First-principles data

PET-MAD corrected by r²SCAN, by classical dynamics run on Sr2GaSbO6 [Fm-3m], element: O, temperature: 1200, vacancies: 2 finished: base-10 logarithm of the oxygen tracer diffusivity D* (or its upper bound) at 1200 K and 2% vacancies on the O sublattice, by MD using a DFT-corrected machine-learning potential = -7.09 cm²/s, log₁₀ of the 1200 K O ionic conductivity σ (O vacancy fraction 2%, may be an upper limit) = -1.68 log₁₀ of S/cm, activation energy for O diffusion with 2% O vacancies from MD with a DFT-corrected potential = 0.60 eV
PET-OMat corrected by r²SCAN, by classical dynamics run on double perovskite Ba2ErSbO6 (remark: an upper limit) finished: base-10 logarithm of the oxygen tracer diffusivity D* (or its upper bound) at 1200 K and 2% vacancies on the O sublattice, by MD using a DFT-corrected machine-learning potential = -7.27 cm²/s, log₁₀ of the 1200 K O ionic conductivity σ (O vacancy fraction 2%, may be an upper limit) = -1.90 log₁₀ of S/cm